compound & theory & result \\
\hline
Fm-3m Al(111) on P-3m1 Ge2As2Te5(0001) & r2SCAN+rVV10 & shortest interfacial contact distance 2.87 Å; interfacial dipole energy -0.296 eV \\
junction between InAs and AlxGa1−xSb (x = 0.75) on GaSb(001) & HSE06 + spin-orbit coupling & electron barrier from the first layer into the second layer 1.39 eV; hole barrier from the first layer into the second layer -0.300 eV; computed energy gap of the first layer 0.263 eV; computed energy gap of the second layer 1.35 eV \\